DFT results

Formula & Symmetry & Case & Functional & Aluminum-27 nuclear quadrupole coupling eQV_zz/h [MHz] & net spin within the atom's Voronoi cell [electrons] \\
\hline
wurtzite AlN & P63mc & Ni on Al's site, charge -1, spin 1, about Cs symmetry, nucleus: Al with 4 N at 1.84 to 1.91 Å, 3.09 Å from the atom with the most spin, mean of 2 alike & PBEsol on HSE06 geometries & -4.43 & 0.005 \\